Formula & Symmetry & Method & E$_{form}$ [eV per atom] \\
\hline
MnO$_4$Sb & Cmmm & r2SCAN+rVV10 & -1.85 \\
YbThNi2Sn & Imm2 & r2SCAN & -0.52 \\